HfZrH4 in P4/mmm by RPA@r²SCAN → ΔE_mix vs. I4/mmm ZrH2 and I4/mmm HfH2 -0.168 meV atom⁻¹